Computed values

[r²SCAN] Ru2GaAl (No. 225): real permittivity ε′ at 633 nm = -2.4, absorptive part ε_2 of the complex permittivity for 633 nm light = 3.4
[r2SCAN+rVV10] Sn5GeSe6 (No. 12): real permittivity ε′ at 633 nm = 16, absorptive part ε_2 of the complex permittivity for 633 nm light = 43
[r²SCAN] ZrNb2 (No. 139): real permittivity ε′ at 633 nm = -7.2, absorptive part ε_2 of the complex permittivity for 633 nm light = 21
[r²SCAN] Pd8AuAl2 (No. 71): real permittivity ε′ at 633 nm = -8.2, absorptive part ε_2 of the complex permittivity for 633 nm light = 20
[r²SCAN] LiMg2Ag (No. 225): real permittivity ε′ at 633 nm = -8.4, absorptive part ε_2 of the complex permittivity for 633 nm light = 2.1
[r²SCAN] V3Rh2Ir3 (Immm): real permittivity ε′ at 633 nm = 0.47, absorptive part ε_2 of the complex permittivity for 633 nm light = 49
[r²SCAN] Sc3TiAl4 (P4/mmm): real permittivity ε′ at 633 nm = 0.06, absorptive part ε_2 of the complex permittivity for 633 nm light = 28
[r2SCAN+rVV10] Cu2ZnGeTe3S (No. 8): real permittivity ε′ at 633 nm = 8.8, absorptive part ε_2 of the complex permittivity for 633 nm light = 4.9
[r²SCAN] Pt2HfIn (P63/mmc): real permittivity ε′ at 633 nm = 4.5, absorptive part ε_2 of the complex permittivity for 633 nm light = 9.2
[r2SCAN+rVV10] CoPtS4 (C2/m): real permittivity ε′ at 633 nm = 11, absorptive part ε_2 of the complex permittivity for 633 nm light = 13
[r²SCAN] PdAu6Zn2 (No. 12): real permittivity ε′ at 633 nm = -15, absorptive part ε_2 of the complex permittivity for 633 nm light = 9.2
[r2SCAN+rVV10] CaY2Te3 (No. 71): real permittivity ε′ at 633 nm = 0.91, absorptive part ε_2 of the complex permittivity for 633 nm light = 2.0